First-principles data

[HSE06 on r2SCAN+rVV10 geometries] polar orthorhombic (Pca21) HfO2 with Y on 12.5% of the cation sites and compensating vacancies on 3.12% of the O sites, (001) film at +2% biaxial strain, one quasi-random Hf28Y4O62 cell, lowest unconstrained path found for polarization reversal in 32 formula units: calculated band gap (at the transition state) = 5.31 eV